ordered Hg0.375Zn0.625S in P3m1, trigonal, (0001) biaxial strain, ε = +2% by MACE-MPA-0 (machine-learned potential) => ΔE vs. the undeformed cell 6.011 meV atom⁻¹, average of the two in-plane principal stresses (tension taken as positive) 2.070 GPa
Sc2Ge2Te5 in P-3m1, trigonal, ε_[11-20] = +1.2%, uniaxial by rev-vdW-DF2 => lattice parameter along the a axis 4.174 Å, length of lattice vector c 17.00 Å, theoretical density 5.611 g/cm³, nearest-neighbor distance averaged over all atoms 2.916 Å, distance from tellurium to the closest atom in its first coordination shell 2.843 Å, maximum first-shell Te–neighbour separation r_max 3.076 Å
ordered In0.5Ga0.5P0.5Sb0.5 in P2221, orthorhombic by DFT-PBE => lowest zone-centre optic mode frequency (negative when imaginary) 48.94 cm-1
HgNO3 in R3m by MACE-MPA-0 (machine-learned potential) (remark: doubtful: it relaxed to a cell whose proportions differ from the given one's by over 8%) => G_Hill 3.06 GPa, E_VRH 8.73 GPa, elastic tensor component C11 56.62 GPa, elastic tensor component C12 53.84 GPa, elastic tensor component C13 6.68 GPa, elastic tensor component C33 11.18 GPa
Zr3HfO8 in P4/mmm, at 3 GPa by PBE+rVV10L => m_e* 0.83 m₀
ordered Ba0.5Sr0.5HfO3 in P4/mmm, tetragonal by DFT-PBEsol => bulk modulus K 174 GPa
ordered W0.5Mo0.5O3 in P4/mmm, tetragonal by DFT-PBEsol => density of states at the Fermi energy 0.059 states/eV per atom
Fe3Co2Pd in P4/mmm, tetragonal by DFT-PBE => D(E) averaged from about 0.2 eV below to about 0.2 eV above E_F 0.675 states/eV per atom, spin polarisation near the Fermi level -56.49 %, largest local spin magnetic moment μ_spin 2.889 Bohr magnetons